(010) N1 Ni3 surface (Cmmm)
functional: DFT (r2SCAN)
workfunction: 5.09 eV

Mg3Ga6As8 (P-42m)
functional: DFT (r2SCAN)
ΔH$_f$: -0.44 eV atom⁻¹

Cu1 Fe3 O11 Sr4 Y1 (I4mm)
functional: DFT (r2SCAN)
maximum atomic magnetic moment μ$_{max}$: 3.58 μ_B
saturation magnetisation μ_0M_s: 0.00 T
lowest energy among non-FM spin configurations, referenced to FM: -187 meV per magnetic atom

Ir3 Pd2 Ta1 (P$\bar{3}$m1)
functional: DFT (r2SCAN)
bulk modulus: 280 GPa